Simulation summary

* Pb₂HgZn₃Te₆ in P3m1, #156: DFT-PBEsol electron band mass 0.50 m0
* SrCaCd₄O₆ in C2, #5: DFT-r2SCAN electron band mass 0.25 m0
* Ag₂ZnSiS₂TeSe in Cm, #8: r²SCAN+SOC electron band mass 0.16 m0
* GaAl₃PSb₃ in Cm, #8: DFT-r2SCAN electron band mass 0.12 m0
* Rb₂AuF in R3̄m, #166: DFT-PBEsol electron band mass 0.43 m0
* SrSiN₂ in I4̄2d, #122: WC electron band mass 1.04 m0
* SiC₃N₄ in Pm, #6: PBEsol+D3 electron band mass 0.73 m0
* FrAsN2 in Fd-3m: DFT-HSE06 electron band mass 0.20 m0